crystal; space group; case; method; remark; result
AlMo4Nb5; P4/mmm; (110) surface plane, 9.1 Å thin film; r2SCAN; -; workfunction 4.60 eV
CsBi2F7; Cmmm; -; PBEsol; -; "aggregate shear-wave velocity VS 1.712 km/s; Debye characteristic temperature from elastic data 212.7 K"
Pd2Hf3Si4; C2/m; -; r2SCAN; -; mean atomic volume 16.2 Å³ per atom
InAgY4; P4/mmm; -; LDA; -; average DOS within approximately ±0.2 eV of the Fermi level 1.349 states/eV per atom
IrNaS2; P-3m1; (10-10) surface plane, 15.7 Å thin film; HSEsol; -; calculated energy band gap 1.16 eV
AlB2-type yttrium diboride; -; Cl-for-B substitution, site fraction 1/16; LDA; doubtful: it includes the strain energy of another functional's geometry; substitution energy 0.26 eV
Zr4Mg3; -; (101) slab, approx. thickness: 9 Å, orientation: {771} (parent cubic basis), substitution: In for outermost Mg; vdW-DF3-opt2; -; workfunction 3.77 eV
PdF3 (palladium trifluoride); P321; (10-10) surface plane, 10.9 Å thin film; r2SCAN; -; average DOS within approximately ±0.2 eV of the Fermi level 0.547 states/eV per atom
RbKZn2P2; P-3m1; (11-20) surface, 8.1 Å film; PBEsol; -; calculated energy band gap 1.39 eV
Ru2Ba3O7; I4/mmm; neutral vacant Ba site (12-fold site), 24-atom supercell; r2SCAN; -; "avg. 1NN radial relaxation around the defect (+ outward, − inward) 0.036 Å; greatest distance moved by any host atom 0.086 Å"
Nb2TiC; Pmn2_1; -; PBEsol; -; mean atomic volume 14.4 Å³ per atom
Pt2Hf2S3Se5; -; neutral vacant Se site (site 3 of 3) in a sheet, 36-atom supercell; r2SCAN; doubtful; CBM depth below vacuum 5.50 eV